Computed values

- Fm-3m SrF2(111) on Immm CsS(101), fit 4: r2SCAN+rVV10 W_sep 0.328 J/m², closest atomic contact across the interface 2.78 Å, interfacial dipole shift 2.28 eV
- P63/mmc MoSe2(0001) on F-43m BN(110): r2SCAN+rVV10 with HSE06 band edges VBO (MoSe2 relative to BN) 2.68 eV, CBO (MoSe2 relative to BN) -1.71 eV
- InGeSbO6 (P321, no. 150): r2SCAN+rVV10 net magnetization 0.0 μ_B/atom
- Ir(111)/Nb2O5(100) (B-type pentoxide type) interface: r2SCAN+rVV10 with HSE06 band edges Schottky barrier Φn 0.762 eV
- Fm-3m MgO(100) on Fm-3m HfO2(110), fit 2: r2SCAN+rVV10 W_sep 1.26 J/m², closest atomic contact across the interface 1.99 Å, interfacial dipole shift -0.701 eV
- InGaAs2(100) [zincblende (110)]/CdGeAs2(110): r2SCAN+rVV10 W_sep 1.44 J/m², closest atomic contact across the interface 2.42 Å, interfacial dipole shift 0.118 eV
- SrSe(100)/PbTe(100), fit 2: r2SCAN+rVV10 W_sep 0.405 J/m², closest atomic contact across the interface 3.06 Å, interfacial dipole shift -0.575 eV
- BeS(110)/SiO2(110) [I-42d]: r2SCAN+rVV10 closest atomic contact across the interface 1.47 Å
- Fm-3m LiBr(100) on R-3m NaErS2(10-14): r2SCAN+rVV10 W_sep 0.784 J/m², closest atomic contact across the interface 2.52 Å, interfacial dipole shift 0.263 eV
- NaCl(100)/InPS4(100) junction: r2SCAN+rVV10 with HSE06 band edges VBO (NaCl relative to InPS4) -0.0998 eV, CBO (NaCl relative to InPS4) 3.12 eV
- HfW2(100)/ZnSiAs2(100) stack: r2SCAN+rVV10 with HSE06 band edges (remark: this method failed a lab check: a barrier's change between two metals on one substrate) Schottky barrier Φn 1.23 eV, Schottky barrier Φp 0.462 eV
- ZnO(11-20)/CuBSe2(101): r2SCAN+rVV10 W_sep 1.04 J/m², closest atomic contact across the interface 1.94 Å, interfacial dipole shift 0.0230 eV